Calculated properties

* 1T-platinum disulfide: r2SCAN+rVV10 formation energy -0.44 eV per atom [expt.: formation enthalpy = -26 kcal/mol (298 K)]